We ran r2SCAN+rVV10 on Y6AlGaC2 (Fm-3m) and found that its volume is 23 Å³/atom.